Experimentally, Ga2BaSiSe6 (trigonal, R3) has a density of 4.984 g/cm³ (X-ray density). Within r2SCAN+rVV10, Ga2BaSiSe6 (P1) is found to have a ρ of 4.94 g/cm^3, an energy above the lowest-energy combination of other phases of -11 meV atom⁻¹ and a cohesive energy per atom of 3.99 eV per atom. Hg10Pt3Cs4 (I4/mmm) was studied in r2SCAN, where its ρ equals 8.87 g/cm^3, its energy above the lowest-energy combination of other phases equals 16 meV atom⁻¹, its cohesive energy per atom equals 1.76 eV per atom and its total density of states (TDOS) at EF equals 0.40 per eV per atom. Within r2SCAN, Al8CoTi2 (P4/mmm) is found to have a ρ of 3.67 g/cm^3, an energy above the lowest-energy combination of other phases of 20 meV atom⁻¹, a cohesive energy per atom of 4.31 eV per atom and a total density of states (TDOS) at EF of 0.37 per eV per atom. BiCe2N (P4/nmm) was studied in r2SCAN, where its ρ equals 7.94 g/cm^3, its energy above the lowest-energy combination of other phases equals -9 meV atom⁻¹, its cohesive energy per atom equals 5.21 eV per atom and its total density of states (TDOS) at EF equals 0.54 per eV per atom.